1. Cu1 K1 Se4 Sm2 in Cmcm, temperature: 300: Boltzmann equation in PET-OMat, on a structure that the potential relaxed and DFT didn't MLIP-BTE ⟨κ_lat⟩ at 300 K 1.15 W/m-K, lattice thermal conductivity along the most conductive direction at 300 K from the Boltzmann transport equation with a machine-learned potential 1.69 W/m-K, lattice thermal conductivity along the least conductive direction at 300 K (BTE, machine-learned potential) 0.87 W/m-K, κ_L anisotropy (max/min) at 300 K from the phonon BTE with an ML potential 1.95, MLIP-BTE average κ_lat at 300 K with no isotope scattering 1.16 W/m-K, avg. phonon linewidth/frequency (300 K, BTE, ML potential) 3.7 %